Calculated properties

Calculations on monoclinic Ag1 Ba1 Pd1 Sr1 in C2, no. 5 with DFT (PBEsol) yield an incompressibility of 33 GPa. Calculations on the neutral V(Sc) defect (site 1 of 2) in orthorhombic N4 Sc3 Ti1 in Cmmm, no. 65 (supercell of 32 atoms) with DFT-LDA yield an electronic density of states near the Fermi level (within about 0.4 eV) of 0.108 states/eV per atom. Calculations on a neutral Sn vacancy (site 2 of 2) in MgSnSb in P1 (24-atom cell) with r2SCAN meta-GGA yield a computed maximum gap around the Fermi energy of 0.286 eV and a computed E_LUMO − E_HOMO of 0.286 eV. With DFT-LDA, we obtain for the Ga(Ge) defect in FeB-type ZrGe (1 out of 16) an electronic density of states near the Fermi level (within about 0.4 eV) of 0.348 states/eV per atom. With r2SCAN meta-GGA, we obtain for the (10-10) surface of hexagonal In2 Rh1 in P-62m, no. 189 (19.2 Å thick film) a mean nearest-neighbour distance of 2.738 Å, a z_max − z_min of the slab's atomic positions of 17.88 Å and a smallest interatomic separation of 2.671 Å. Calculations on a 2D sheet of monoclinic Ga1 S1 in C2/m, no. 12 (number of layers: 1) with GLLB-SC yield an orientationally averaged effective hole mass (harmonic average) of 1.045 mₑ. With HSE06 hybrid DFT, we obtain for the neutral V(Zr) defect in tetragonal Ge1 La1 Zr1 in I4/mmm, no. 139 (supercell of 30 atoms) an electronic density of states near the Fermi level (within about 0.4 eV) of 0.946 states/eV per atom. With OFR2, we obtain for monoclinic Ni5 Ta1 in C2/m, no. 12 an electronic density of states near the Fermi level (within about 0.2 eV) of 0.819 states/eV per atom. Calculations on TaW3Mo4 in Immm with PET-MAD-S 1.6 (machine-learned potential) yield a Voigt–Reuss–Hill shear modulus of 100.1 GPa, an E_VRH of 257.4 GPa, a Poisson's ratio (Voigt–Reuss–Hill average) of 0.286, a longitudinal acoustic velocity (polycrystalline average) of 4.811 km s⁻¹, a transverse elastic wave velocity in the polycrystal of 2.634 km s⁻¹ and a θD from the mean sound velocity of 346.6 K. With HSE06 hybrid DFT, we obtain for the neutral V(Hf) defect in tetragonal C4 Hf1 Mo1 Ta2 in I-4m2, no. 119 (supercell of 32 atoms) an electronic density of states near the Fermi level (within about 0.4 eV) of 0.189 states/eV per atom. Calculations on a 2D sheet of monoclinic Bi2 Sb1 Sc1 Te6 in Pm, no. 6 (number of layers: 1) with rVV10 (remark: doubtful) yield an ionization energy of 5.53 eV. With DFT (PBEsol), we obtain for the neutral V(P) defect (site 2 of 2) in orthorhombic ordered GaP0.6As0.4 in Imm2, no. 44 (supercell of 50 atoms) (remark: doubtful) a net μ_spin per cell of 0.250 Bohr magnetons and a maximum local spin moment of 0.042 Bohr magnetons.